CuRuF₇(101) surface (Imma, #74), outermost layer F, subsurface Cu, from the bulk band edges by hybrid DFT (HSE06) -> electron affinity 7.7 eV
ZnBeGe2N4 (I-4), (110) surface, ending in ZnGeN2 over N, from the bulk band edges by hybrid DFT (HSE06) -> electron affinity 2.6 eV
vlodavetsite (Ca₂Al(SO₄)₂ClF₂·4H₂O), (100) face, outermost layer O, subsurface O₂H₂, from the bulk band edges by hybrid DFT (HSE06) -> electron affinity 1.3 eV
CaAl2Si2-type BaMg2As2 (P-3m1), (10-11) surface, ending in Mg over As, from the bulk band edges by r²SCAN+rVV10 -> electron affinity 2.4 eV
ordered Hg₀.₂₅Zn₀.₇₅Te(100) surface (Pmn2₁, #31), outermost layer HgZnTe₂, subsurface Te, from the bulk band edges by r²SCAN+rVV10 -> electron affinity 4.0 eV
BiScO₄(010) surface (P2/c, #13), outermost layer 2 O, subsurface Sc, from the bulk band edges by hybrid DFT (HSE06) -> electron affinity 5.8 eV
SmSF(001) surface (P4/nmm, #129), outermost layer S, subsurface Sm, from the bulk band edges by DFT (r2SCAN) (remark: 4f levels left out) -> electron affinity 5.1 eV
Sr₇Zr(BO₃)₆(101̄1) surface (R3̄, #148), outermost layer BO, subsurface O, from the bulk band edges by DFT (r2SCAN) -> electron affinity 1.8 eV